Calculated properties

PBE predicts that monoclinic NaBa2IO6 [P2_1, No. 4] has a total magnetic moment per atom of 0.0 μB per atom.